* CaBe2GeSi in I4mm: DFT-PBE density 3.38 g/cm³, energy above competing phases 36 meV/atom, cohesive energy 3.76 eV/atom, states at Fermi level 0.22 per eV per atom
* tetragonal Hf₂FeIr₅B₂ in P4/mbm: DFT-r2SCAN density 17.13 g/cm³, energy above competing phases 70 meV/atom, cohesive energy 7.30 eV/atom, states at Fermi level 0.30 per eV per atom
* orthorhombic KMnMoF₆ in Pmmm: r2SCAN+U density 3.47 g/cm³, energy above competing phases 9 meV/atom
* cubic LaNi₄Sb₁₂ in Im3̄: DFT-r2SCAN density 7.63 g/cm³, energy above competing phases 81 meV/atom, cohesive energy 3.36 eV/atom, states at Fermi level 0.67 per eV per atom
* cubic V₇Pd in Pm3̄: DFT-PBE density 6.98 g/cm³, energy above competing phases -10 meV/atom, cohesive energy 5.25 eV/atom, states at Fermi level 1.44 per eV per atom
* hexagonal CeNiAl in P6̄2m: DFT-PBE density 6.71 g/cm³, energy above competing phases -69 meV/atom, cohesive energy 4.75 eV/atom, states at Fermi level 0.82 per eV per atom
* tetragonal MnCrI₅ in I4̄: r2SCAN+U density 4.91 g/cm³, energy above competing phases 151 meV/atom, states at Fermi level 0.43 per eV per atom
* triclinic Ge₂H₃I₂Cl in P1: rev-vdW-DF2 density 3.71 g/cm³, energy above competing phases 114 meV/atom